Q: What does DFT-PBEsol give for FeInPt6 (#123)?
A: The formation energy from the elements is -0.28 eV/atom.

Q: What does r2SCAN+D3(BJ) give for Br8C12N4S2 (#12)?
A: The formation energy from the elements is 0.35 eV/atom.

Task: estimate the WC result for AlNaS2 (#166) (same cell size and shape as AgAlS2) (remark: doubtful).
Answer: hole effective mass mh* harmonically averaged over directions 0.760 mₑ

Task: estimate the DFT-r2SCAN result for K3AlF6 (Fm-3m) (+2% biaxial strain in the (001) plane).
Answer: V/N 16.1 Å³ per atom

Task: estimate the GW (G0W0@PBEsol) result for ordered MgS0.125Se0.875 (#156) (under biaxial strain of -1.5% in the (0001) plane).
Answer: calculated energy gap 4.06 eV

Q: What does MACE-MPA-0 (machine-learned potential) give for BiIn4 (#164) (remark: without LO-TO splitting)?
A: The maximum zone-center phonon frequency (no LO-TO splitting) is 89 cm-1.

Q: What does WC give for AuIn5Sc (#123) (under uniaxial strain of -2% in the [001] direction)?
A: The density of states within about 0.2 eV of the Fermi energy is 0.445 states/eV per atom.

Q: What does DFT-PBEsol give for Br3Na2Tl (#71)?
A: The lowest zone-center optical phonon frequency (negative if imaginary) is 36.13 cm-1, the average ε∞ is 3.766 and the orientationally averaged refractive index in the long-wavelength limit is 1.941.

Task: estimate the DFT-r2SCAN result for SbSc2Se (#166) (under biaxial strain of -3.6% in the (11-20) plane).
Answer: density of states within about 0.2 eV of the Fermi energy 0.463 states/eV per atom, ⟨vF⟩ 5.126 10⁵ m/s, strain energy 30.24 meV per atom and average in-plane stress (tensile positive) -6.255 GPa

Task: estimate the DFT-PBEsol result for Al3B4N6As (R3m) (+1.6% biaxial strain in the (0001) plane).
Answer: reflectance R at λ = 589 nm 11.77 %, index of refraction at 589 nm 2.036, extinction coefficient k at 589 nm 0.116, index of refraction at 193 nm 2.780 and extinction coefficient k at 193 nm 1.190

Q: What does DFT-PBEsol give for NiPt2Si3Ti3 (#8) (remark: doubtful)?
A: The hole effective mass mh* harmonically averaged over directions is 1.012 mₑ.

Task: estimate the DFT-PBEsol result for Co11NiRu2Zn2 (#139) (under biaxial strain of +2% in the (001) plane).
Answer: magnetic moment 0.82 Bohr magnetons per atom

Q: What does PBEsol+DMFT give for FeNiPt6 (#123) (under biaxial strain of +2% in the (001) plane)?
A: The long-time d-shell moment in the paramagnet (maximum over sites) is 2.912 μ_B and the largest instantaneous d-shell moment m_inst is 3.058 μ_B.

Task: estimate the PBEsol+SOC result for FeHfNi6 (#123) (under uniaxial strain of -1% in the [001] direction).
Answer: magnetic moment 0.57 Bohr magnetons per atom

Q: What does MS-PBEl give for BaCa3Te4 (Cmmm)?
A: The formation energy from the elements is -1.74 eV/atom.

Task: estimate the evGW0@r2SCAN result for La2O7Si2 (#12) (pressure: 10 GPa).
Answer: calculated energy gap 7.21 eV